HfO(SO4) (Pnma, #62); r2SCAN meta-GGA; S NQCC (absolute value) 1.88 MHz; frequency of the uppermost S NQR line 1.07 MHz
Ca2ScZrAs4 (P2/m, #10); r2SCAN meta-GGA; E_form -1.4 eV atom⁻¹
PbUSn2S6 (R3, #146); r²SCAN+rVV10; lead 6s occupation number per atom 1.9; occupied Pb 6s band center relative to the valence band maximum -7.25 eV; lead 6p occupation number per atom 1.5; uranium 6d occupation number per atom 2.8; uranium 5f occupation number per atom 2.7; occupied U 5f band center relative to the valence band maximum -1.45 eV
CsK2(CO3)2 (C2/m, #12); r2SCAN meta-GGA; NN C–O separation 1.28 angstrom; NN K–O separation 2.74 angstrom; NN Cs–O separation 3.06 angstrom
SrCd3Ti4O12 (Im-3); r2SCAN meta-GGA; E_form -2.8 eV atom⁻¹
Ga2TeSe4 (I4/m, #87); r²SCAN+rVV10 shifted to the HSE06 gap; ordinary index n_o at 589 nm (E ⊥ c) 3.84; c-axis refractive index at 589 nm 2.86
InI2F (Immm, #71); r²SCAN+rVV10; NN In–F separation 2.13 angstrom; NN In–I separation 2.88 angstrom
1T-ZrTe2 (P-3m1); r²SCAN+rVV10; intensity reflection coefficient at 450 nm 25 %; intensity reflection coefficient at 550 nm 34 %; intensity reflection coefficient at 633 nm 49 %; intensity reflection coefficient at 650 nm 51 %
K2Np(PO4)2 (P-3, #147); HSE06 hybrid DFT; calculated smallest valence-to-conduction band separation at the same k-point 4.05 eV
EuIrP (P2_13, #198); r2SCAN meta-GGA; net magnetic moment μ 2.3 μ_B/atom
Li3NbO4 (I-43m, #217); r2SCAN meta-GGA; B/G ratio 1.61; longitudinal sound velocity v_L 6.91 km s⁻¹; transverse wave speed c_T 4.03 km s⁻¹; average acoustic velocity 4.47 km s⁻¹; Debye temperature T_D 633 K; minimum lattice thermal conductivity 1.9 W m-1 K-1
Cu(PF6)F (Imma); r2SCAN meta-GGA; bandgap pressure coefficient α_P -13.8 meV/GPa; calculated dE_g/d ln V 0.15 eV; calculated logarithmic volume derivative of the minimum direct bandgap 0.21 eV; logarithmic volume derivative of the magnetic moment -0.02; bulk modulus under hydrostatic loading 10.7 GPa
HfZr3 (Pmm2); r2SCAN meta-GGA; E_form 0.0 eV atom⁻¹
Ca2MgRu2 (Immm); r2SCAN meta-GGA; intensity reflection coefficient at 450 nm 54 %; intensity reflection coefficient at 550 nm 57 %; intensity reflection coefficient at 633 nm 53 %; intensity reflection coefficient at 650 nm 53 %
Ti5VRu6 (Immm, #71); r2SCAN meta-GGA; average net Bader charge per Ti atom 1.45 e; average net Bader charge per V atom 1.09 e; average net Bader charge per Ru atom -1.39 e
BaMgMo2O8 (P-3m1, #164); r2SCAN meta-GGA; bandgap pressure coefficient α_P 10.6 meV/GPa; calculated dE_g/d ln V -0.63 eV; calculated logarithmic volume derivative of the minimum direct bandgap -0.64 eV; bulk modulus under hydrostatic loading 59.5 GPa
KCu2MoBr8 (P-1); r²SCAN+U+rVV10 shifted to the HSE06 gap; calculated absorption onset energy minus bandgap 0.05 eV; absorption threshold for vertical transitions at α = 10 μm⁻¹ 1.66 eV; direct absorption coefficient at 589 nm 5.2 per μm; ideal solar cell efficiency η (thickness L = 0.5 μm, direct absorption) 31.6 %
Rb2TlCaBr5 (P4/mmm); r²SCAN+rVV10 shifted to the HSE06 gap; ordinary index n_o at 589 nm (E ⊥ c) 1.76; c-axis refractive index at 589 nm 1.80
Au4In3Sn3 (P3m1, #156); r2SCAN meta-GGA; intensity reflection coefficient at 450 nm 74 %; intensity reflection coefficient at 550 nm 77 %; intensity reflection coefficient at 633 nm 78 %; intensity reflection coefficient at 650 nm 78 %
Ba2PmMoO6 (C2/m); r²SCAN+U shifted to the HSE06 gap (remark: 4f levels left out); calculated absorption onset energy minus bandgap 1.81 eV; absorption threshold for vertical transitions at α = 10 μm⁻¹ 3.11 eV; direct absorption coefficient at 589 nm 0.55 per μm; ideal solar cell efficiency η (thickness L = 0.5 μm, direct absorption) 12.8 %
KNaMgH4 (Cmcm, #63); r2SCAN meta-GGA; electron mass parallel to the a-axis 0.50 m_e; electron effective mass along c 0.60 m_e; electron effective mass along the b axis 0.68 m_e
CsAgYBr6 (C2, #5); r²SCAN+rVV10; DOS effective mass m_d* of the conduction band 7.4 m_e; effective conduction band density of states (300 K) 5e+20 cm⁻³; spacing of the two lowest conduction bands in the spin channel of the CBM 3.69 eV; effective mass of holes 21 m_e; density-of-states mass m_d* for holes 8.9 m_e; effective density of states in the valence band at 300 K 6.7e+20 cm⁻³
TlCrOsO6 (P312, #149); r2SCAN meta-GGA; Fermi-level DOS including spin-orbit effects 0.31 per eV per atom
NiNb2O6 (P1, #1); r²SCAN+U; ⟨V_Bader⟩(Ni) 8.9 Å³; ⟨V_Bader⟩(Nb) 9.1 Å³; ⟨V_Bader⟩(O) 12.5 Å³